compound & system & theory & Si–O distance to the leaving group [angstrom] \\
\hline
first intermediate in the aqueous cleavage of the Si-O bond of Si(NHSiH3)(OSiH3)(OH)-OSiH3 (a cluster model of silicon oxynitride) by water (helped by H3PO4) & 3 further explicit waters, etchant at 1 mol/L, associative path; at this point: adduct & B3LYP-D4/C-PCM & 1.638 \\